Simulation summary

W (Im-3m) (under a constant hydrostatic tension of 2 GPa, in tension along [100], other stresses relaxed, stress and strain counted from the hydrostatic state) was studied in r²SCAN, where its length of the most stretched W–W bond at 12.5% tensile strain equals 3.570 Å, its length of the most stretched W–W bond at 15% tensile strain equals 3.650 Å, its length of the most stretched W–W bond at 17.5% tensile strain equals 3.729 Å and its length of the most stretched W–W bond at 20% tensile strain equals 3.808 Å.